Calculated properties

SnGeSi10 (Cm), (100) biaxial strain, ε = -1%
functional: HSE06@PBE
calculated lowest direct bandgap: 1.405 eV

rutile germanium oxide
functional: revPBE+D3(BJ)
calculated lowest direct bandgap: 1.553 eV
observed: band gap 4.6 eV (rutile)

pyrochlore lutetium dititanate (Fd-3m), under 8 GPa
functional: HSE03
calculated lowest direct bandgap: 3.999 eV

InGa3Al2N6 (P3m1), -0.75% biaxial strain in the (0001) plane
functional: HSE06@PBE
calculated lowest direct bandgap: 2.166 eV

Al3Ga5Se6S2 (P3m1), (0001) biaxial strain, ε = +1%
functional: HSE06@PBE
calculated lowest direct bandgap: 1.564 eV

WTiO5 (Pmn21), +1% biaxial strain in (001), no Poisson relaxation
functional: PBEsol
calculated lowest direct bandgap: 1.457 eV

ordered Mo0.5W0.5O3 (P4mm), (110) biaxial strain, ε = +1.2%
functional: WC
remark: doubtful: the cells may differ in a second way, such as a distortion that only some of them made, so their differences needn't come from the stated change
calculated lowest direct bandgap: 0.353 eV

CdI2-type hafnium(IV) sulfide, (0001) biaxial strain, ε = -1.5%
functional: GW (G0W0@PBE)
calculated lowest direct bandgap: 2.687 eV